Simulation summary

formula; space group; functional; mean distance from the Bi site to its 5 nearest neighbours [Å]
monoclinic HgZnGaBi2; No. 10; DFT-PBE; 3.070
monoclinic Ta2NbBiO10; No. 6; DFT-PBE; 2.082